DFT results

The (01-18) surface of rhombohedral La$_{4}$GdO$_{7}$ (#166) was studied in r2SCAN, where its γ$_{surf}$ equals 0.6 J/m^2.